First-principles data

Q: What does HSE06 on r²SCAN geometries give for an O atom (bonded to 3 In and 1 Zn at 2.03 to 2.20 Å) in amorphous InGaZnO4 (cooled at 3 K/ps) (defect-free, quenched sample 2) (remark: such values missed their lab check; a learned potential made the glass)?
A: The oxygen-17 quadrupolar coupling C_Q is -2.49 MHz.